According to MACE-MPA-0 (machine-learned potential), the (110) surface plane of B2 RuTi (8.7 Å film) has a surface energy σ of 2.40 J/m^2.

At the r2SCAN level, the (110) surface of YHg (space group Pm-3m) (7.8 Å film) shows a surface energy σ of 1.01 J/m^2.

According to PBEsol, the (10-10) surface of CaNi2Si (space group P63/mmc) (6.8 Å film) has a surface energy σ of 1.86 J/m^2.

At the rigid-ion Morse (force field) level, the (001) surface of GeSiO4 (space group P21/c) (4.7 Å film) shows a surface energy σ of 1.69 J/m^2.

According to PBEsol, the (110) surface plane of Nb5CN4 (space group I4/m, No. 87) (4.9 Å film) has a surface energy σ of 1.99 J/m^2.

At the PET-OMat-S (machine-learned potential) level, the (100) surface plane of WTa (space group Cmmm, No. 65) (8.0 Å film) shows a surface energy σ of 3.28 J/m^2.

At the PBEsol level, the (001) surface plane of E-phase NiTiSi (7.0 Å film) shows a surface energy σ of 2.88 J/m^2.

According to MACE-MPA-0+D3(BJ) (machine-learned potential), the (11-20) surface plane of Al5P2As3 (space group R3m, No. 160) (5.9 Å film) has a surface energy σ of 0.95 J/m^2.